Computed values

formula & space group & system & method & remark & result \\
\hline
Hf5Tl2N3 & R-3m & - & DFT-PBEsol & - & volume per atom 15.5 Å^3/atom \\
SnCs2Br4I2 & #139 & fixed Cs2SnCl4I2 cell & DFT-PBEsol & - & Hill-averaged shear modulus G_H 4.74 GPa; aggregate Young's modulus Y (VRH) 13.20 GPa; single-crystal elastic constant C11 27.39 GPa; single-crystal elastic constant C12 13.63 GPa; single-crystal elastic constant C13 19.96 GPa \\
YPo & #194 & - & DFT (r2SCAN) & - & softest optical mode frequency at q = 0 (negative if unstable) 76.50 cm-1 \\
CrTiN & #129 & - & DFT-PBEsol & - & formation energy per atom -1.26 eV/atom \\
C20H10N4O2 & #2 & 1 GPa & r2SCAN+D3(BJ) & - & cell length a 3.589 angstrom; unit-cell parameter b 6.460 angstrom; cell parameter along the c axis 14.61 angstrom; mass density 1.674 g/cm^3; average nearest-neighbor distance ⟨d_NN⟩ 1.169 angstrom; shortest H–X distance (X in the first shell) 1.028 angstrom \\
C10H8BrN3O2 & #11 & ε_biax = +2% in the (001) plane, all other strains zero & TPSSh & - & calculated minimum direct band gap 3.239 eV \\
Ag8Si & #139 & - & PET-OMAD-S (machine-learned potential) & - & Hill-averaged shear modulus G_H 31.90 GPa; aggregate Young's modulus Y (VRH) 87.59 GPa; single-crystal elastic constant C11 169.5 GPa; single-crystal elastic constant C12 73.42 GPa; single-crystal elastic constant C13 101.2 GPa; single-crystal elastic constant C33 141.6 GPa \\
Ag2BaGeSSe3 & #8 & - & hybrid DFT (HSE06) & - & cell length a 8.427 angstrom; unit-cell parameter b 10.04 angstrom; cell parameter along the c axis 6.493 angstrom; mass density 5.477 g/cm^3; average nearest-neighbor distance ⟨d_NN⟩ 2.508 angstrom; cell angle beta (conventional cell) 129.9 ° \\
IrF4 & #43 & - & DFT-PBEsol & - & magnetization M 0.20 μB/atom \\
zinc-blende BeTe & - & [110] axis strained uniaxially by -1.2% & DFT-PBEsol & - & electron effective mass m* 0.33 m_0 \\
Na2PdNiO4 & P2/m & spins 120° spiral & DFT-PBEsol & - & average nearest-neighbor distance ⟨d_NN⟩ 2.115 angstrom \\
UKF6 & #148 & - & DFT-PBEsol & - & bulk modulus K 14 GPa \\
Ag3Ni4Co & #65 & - & DFT (LDA) & - & formation energy per atom 0.29 eV/atom \\
ordered Zr0.25Ti1.75N & #38 & [100] axis strained uniaxially by +2.4% & DFT (r2SCAN) & - & longest N–X distance (X = first-shell neighbor) 2.227 angstrom; average lateral strain -0.519 % \\
PdCs2F3Br & #38 & - & DFT (r2SCAN) & - & formation energy per atom -2.18 eV/atom \\
RbClF & #139 & - & DFT (LDA) & doubtful & harmonic mean of the directional hole effective masses 3.656 m_0 \\
cubic perovskite TaCsO3 & - & - & r2SCAN0 & - & calculated minimum direct band gap 4.056 eV \\
NaCl-type NpN & - & - & PET-OMat-S (machine-learned potential) & - & bulk modulus K 135 GPa \\
BiScCa2O6 & #225 & - & DFT-PBEsol & - & softest optical mode frequency at q = 0 (negative if unstable) -237.3 cm-1 \\
RuZr6Se & #2 & - & DFT (r2SCAN) & - & DOS within ~0.2 eV of E_F 0.685 states/eV per atom \\
CoFeF6 & #148 & - & CHGNet 0.3.0 (machine-learned potential) & without LO-TO splitting & maximum zone-center phonon frequency (no LO-TO splitting) 428 cm-1 \\
VSc3N4 & #13 & - & DFT-PBEsol & - & DOS within ~0.4 eV of E_F 0.353 states/eV per atom; largest atomic spin magnetic moment 0.593 μB \\
C6H28N6S6Ge2 & #2 & - & DFT (r2SCAN) & - & θ_D from elastic constants 302.4 K \\
C4H4AlI3N2 & #2 & - & r2SCAN+rVV10 & doubtful & harmonic mean of the directional hole effective masses 2.091 m_0 \\